DFT results

Q: What does r2SCAN+rVV10 give for a substrate-free ZrO2 film 6 cation layers thick, cut parallel to the (101) plane of the tetragonal P42/nmc crystal (a × b × c = 3.6 × 3.6 × 5.2 Å for indexing, unterminated, 1 Y_Zr and 1 H_i in a 45 Å² surface cell, dopants in the surface-most cation layer) (remark: not checked against measurements)?
A: The mean bond-vector displacement upon doping in cation plane 1 from the face nearest the dopants is 0.22 Å, the mean bond-vector displacement upon doping in cation plane 2 from the face nearest the dopants is 0.09 Å, the mean bond-vector displacement upon doping in cation plane 3 from the face nearest the dopants is 0.03 Å, the mean bond-vector displacement upon doping in cation plane 4 from the face nearest the dopants is 0.01 Å, the mean bond-vector displacement upon doping in cation plane 5 from the face nearest the dopants is 0.01 Å and the mean bond-vector displacement upon doping in cation plane 6 from the face nearest the dopants is 0.01 Å.

Q: What does r2SCAN+rVV10 give for an isolated slab with 6 metal-atom layers built from bulk ferroelectric Pca21 HfO2 in the (100) orientation (polar axis: c, supercell: 1×2 (51 Å²), surfaces: bare, defects per supercell: 2 Sc_Hf + 1 V_O, dopant position: second cation layer) (remark: not checked against measurements)?
A: The mean bond-vector displacement upon doping in cation plane 1 from the face nearest the dopants is 0.43 Å, the mean bond-vector displacement upon doping in cation plane 2 from the face nearest the dopants is 0.36 Å, the mean bond-vector displacement upon doping in cation plane 3 from the face nearest the dopants is 0.08 Å, the mean bond-vector displacement upon doping in cation plane 4 from the face nearest the dopants is 0.02 Å, the mean bond-vector displacement upon doping in cation plane 5 from the face nearest the dopants is 0.01 Å and the mean bond-vector displacement upon doping in cation plane 6 from the face nearest the dopants is 0.01 Å.

Q: What does r2SCAN+rVV10 give for an M-phase (P21/c) ZrO2 (001) film with 6 layers of metal ions and vacuum on both sides ((2×1) surface supercell, unpassivated, 2 In_Zr + 1 V_O per 54 Å², dopants in the top cation layer) (remark: not checked against measurements)?
A: The mean bond-vector displacement upon doping in cation plane 1 from the face nearest the dopants is 0.49 Å, the mean bond-vector displacement upon doping in cation plane 2 from the face nearest the dopants is 0.22 Å, the mean bond-vector displacement upon doping in cation plane 3 from the face nearest the dopants is 0.07 Å, the mean bond-vector displacement upon doping in cation plane 4 from the face nearest the dopants is 0.03 Å, the mean bond-vector displacement upon doping in cation plane 5 from the face nearest the dopants is 0.02 Å and the mean bond-vector displacement upon doping in cation plane 6 from the face nearest the dopants is 0.02 Å.

Task: estimate the r2SCAN+rVV10 result for an M-phase (P21/c) HfO2 (-111) film with 6 layers of metal ions and vacuum on both sides (Hf-site Nd doping in the second metal layer, 2 Nd and 1 vacant O site per 44 Å² of film, uncapped) (remark: not checked against measurements; includes a move of the O vacancy to the surface).
Answer: mean bond-vector displacement upon doping in cation plane 1 from the face nearest the dopants 0.80 Å, mean bond-vector displacement upon doping in cation plane 2 from the face nearest the dopants 0.61 Å, mean bond-vector displacement upon doping in cation plane 3 from the face nearest the dopants 0.20 Å, mean bond-vector displacement upon doping in cation plane 4 from the face nearest the dopants 0.09 Å, mean bond-vector displacement upon doping in cation plane 5 from the face nearest the dopants 0.04 Å and mean bond-vector displacement upon doping in cation plane 6 from the face nearest the dopants 0.03 Å